IrRhPd (space group P$\bar{3}$m1, trigonal), (0001)-oriented surface, thickness t = 13.3 Å; DFT (PBEsol); work function 5.19 eV